crystal  space group  case  method  result
orthorhombic Zn2Cd2SSe2Te  Amm2  -  HSE06+BSE  optical transition energy (median) 4.517 eV
monoclinic InScGe2O7  C2/m  -  r2SCAN  optical transition energy (median) 9.583 eV
trigonal Pb5CdS3Te3  P3m1  -  PBEsol  optical transition energy (median) 2.182 eV
trigonal HfZrSi2C4  P3m1  biaxially strained by +4.5% in the (0001) plane  HLE17  optical transition energy (median) 4.624 eV
zinc-blende HgS  -  +3.6% uniaxial strain parallel to [110]  mBJ  optical transition energy (median) 4.300 eV
monoclinic BaP3  P21/c  -  rMS-RPBEl  optical transition energy (median) 4.394 eV
ZnSiP2  Pna21  +1.5% uniaxial strain along [100], other dimensions held  PBEsol  optical transition energy (median) 4.246 eV; E_strain 2.106 meV per atom; uniaxial stress σ (positive in tension) 2.501 GPa
tetragonal W3MoO12  I4mm  uniaxial [100] strain of +2.4%, laterally clamped  PBEsol  optical transition energy (median) 4.019 eV; E_strain 11.91 meV per atom; uniaxial stress σ (positive in tension) 11.43 GPa